Crystal & Space group & Case & Functional & Result \\
\hline
wurtzite GaN & P63mc & B on Ga's site next to interstitial N, charge +1, spin 1, about Cs symmetry & PBEsol on HSE06 geometries & integrated spin density summed over all B sites 0.06 electrons; integrated spin density summed over all Ga sites 0.16 electrons; integrated spin density summed over all N sites 1.78 electrons \\
4H-SiC & - & C vacancy neighboring a substitutional B impurity at the C site, kk configuration on the C sublattice in 4H, 0 charge state, total spin 1/2, near-C1 symmetry & DD-PBE0 on HSE06 geometries & integrated spin density summed over all B sites 0.00 electrons; integrated spin density summed over all C sites 0.30 electrons; integrated spin density summed over all Si sites 0.69 electrons \\
diamond cubic Si & Fd-3m & substitutional Pt impurity neighboring a substitutional B impurity, charge state 0, total spin 1/2, approximate point group C3v & DD-PBE0 on HSE06 geometries & integrated spin density summed over all B sites 0.23 electrons; integrated spin density summed over all Pt sites 0.13 electrons; integrated spin density summed over all Si sites 0.64 electrons \\